Simulation summary

tetragonal Sn3Ga4AgBa2 in P-4m2
functional: r2SCAN
electron occupation of the 5p subshell per barium atom: 6.0
centre of gravity of the occupied Ba 5p states with respect to the Fermi energy: -14.20 eV
electron occupation of the 4d subshell per silver atom: 9.8
centre of gravity of the occupied Ag 4d states with respect to the Fermi energy: -4.87 eV
electron occupation of the 4s subshell per gallium atom: 1.3
centre of gravity of the occupied Ga 4s states with respect to the Fermi energy: -6.28 eV